Computed values

| Formula | Theory | Remark | Result |
|---|---|---|---|
| F-43m LuNiSb(110) on a Fm-3m MgO(100) substrate | r²SCAN+rVV10 with HSE06 band edges | - | ΔE<sub>v</sub> (film relative to the substrate) 4.23 eV; ΔE<sub>c</sub> (film relative to the substrate) -2.12 eV |
| Cmce BaSiN2(010) on P63/mmc MoS2(0001) | r²SCAN+rVV10 with HSE06 band edges | - | ΔE<sub>v</sub> (film relative to the substrate) 0.497 eV; ΔE<sub>c</sub> (film relative to the substrate) 3.19 eV |
| Fm-3m TiC(100) on C2/m BiSe2(10-1) | r²SCAN+rVV10 | this method failed a lab check: work of separation | work of separation W<sub>sep</sub> 1.03 J m-2 |
| β-AlIn<sub>0.25</sub>Ga<sub>0.75</sub>O<sub>3</sub>/β-Al<sub>0.5</sub>In<sub>0.25</sub>Ga<sub>1.25</sub>O<sub>3</sub> heterojunction grown on β-Ga<sub>2</sub>O<sub>3</sub>(010) | a dielectric-dependent hybrid + spin-orbit coupling | - | ΔE<sub>c</sub> (second layer relative to the first layer) -0.397 eV; calculated energy gap of the first layer 5.73 eV; calculated energy gap of the second layer 5.17 eV |
| P-31m BaSb<sub>2</sub>O<sub>6</sub>(10-11) on a Fm-3m CaF<sub>2</sub>(110) substrate | r²SCAN+rVV10 with HSE06 band edges | - | ΔE<sub>v</sub> (film relative to the substrate) 1.68 eV; ΔE<sub>c</sub> (film relative to the substrate) -2.95 eV |
| Fm-3m LiF(100)/Cmce Ba<sub>2</sub>PdF<sub>6</sub>(100) | r²SCAN+rVV10 | - | work of separation W<sub>sep</sub> 0.402 J m-2; closest atomic contact across the interface 1.87 Å; interface dipole potential step ΔV 0.0759 eV |
| P6<sub>3</sub>/mmc CuAlO<sub>2</sub>(11-20) on a Pmc2<sub>1</sub> ScAlN<sub>2</sub>(100) [wurtzite (11-20)] substrate | r²SCAN+rVV10 with HSE06 band edges | - | ΔE<sub>v</sub> (film relative to the substrate) 0.153 eV; ΔE<sub>c</sub> (film relative to the substrate) -0.553 eV |
| Ga<sub>3</sub>W–a-HfSiO<sub>4</sub> interface | DFT-r2SCAN | a learned potential made the glass; this method failed a lab check: effective work function on HfO₂ | eWF 4.27 eV |
| Cmcm BaPd(010)/Fm-3m LaMg<sub>3</sub>(111) | r²SCAN+rVV10 | - | work of separation W<sub>sep</sub> 1.18 J m-2; closest atomic contact across the interface 2.64 Å; Φ(film) − Φ(substrate) -0.251 eV |
| Fm-3m PbTe(110)/R3m BaTiO<sub>3</sub>(11-20) | r²SCAN+rVV10 | - | work of separation W<sub>sep</sub> 0.605 J m-2; closest atomic contact across the interface 2.41 Å; interface dipole potential step ΔV 0.521 eV |
| R-3 SbI3(01-12) on F-43m InP(111)B | r²SCAN+rVV10 | - | work of separation W<sub>sep</sub> 0.484 J m-2; closest atomic contact across the interface 2.46 Å; interface dipole potential step ΔV 0.893 eV |
| F-43m CdSe(100) contacted by P-6m2 WC(10-10) | r²SCAN+rVV10 with HSE06 band edges | this method failed a lab check: a barrier's change between two metals on one substrate | electron injection barrier 0.191 eV; hole injection barrier 1.20 eV |